Q: What does r²SCAN+SOC give for Hf1 N6 Ta5 (P-3m1, no. 164)?
A: The density of states within about 0.4 eV of the Fermi energy is 0.295 states/eV per atom.